Simulation summary

We ran revPBE on M'-lutetium orthotantalate (under an applied pressure of 5 GPa) (remark: doubtful: it includes the strain energy of another functional's geometry) and found that its enthalpy with the P-4m2 phase taken as zero is -177.8 meV per atom.
We ran LDA on tetragonal AgScTe2 (P4/mmm) (under an applied pressure of 1 GPa) (remark: doubtful: it includes the strain energy of another functional's geometry) and found that its enthalpy with the P-4m2 phase taken as zero is -129.5 meV per atom.
We ran LDA on monoclinic scandium orthotantalate (C2/c) (under an applied pressure of 10 GPa) and found that its enthalpy with the P-4m2 phase taken as zero is -42.24 meV per atom.
We ran LAK on tetragonal yttrium orthoniobate (under an applied pressure of 5 GPa) (remark: doubtful: it includes the strain energy of another functional's geometry) and found that its enthalpy with the P-4m2 phase taken as zero is -267.1 meV per atom.